First-principles data

YRh2B2C [I4/mmm], (100) surface, 5.6 Å film | r²SCAN+SOC | DOS near EF (about ±0.2 eV) 0.344 states/eV per atom
ScYTe [P4/nmm, No. 129] | DFT (PBEsol) | DOS near EF (about ±0.2 eV) 0.913 states/eV per atom | arithmetic mean of the Voigt and Reuss shear moduli 37.27 GPa | VRH-averaged elastic modulus E 95.95 GPa | c11 103.6 GPa | c12 68.57 GPa | c13 51.48 GPa
MnFeCoNi [I-4m2] | HSE06 hybrid DFT | DOS near EF (about ±0.2 eV) 0.414 states/eV per atom | spin polarization near the Fermi level -50.00 % | largest atomic spin magnetic moment 3.663 μ_B
Ag₅MgCa [I-4m2, No. 119], (100)-oriented surface, 10.6 Å film | DFT (PBEsol) (remark: doubtful) | DOS near EF (about ±0.2 eV) 0.378 states/eV per atom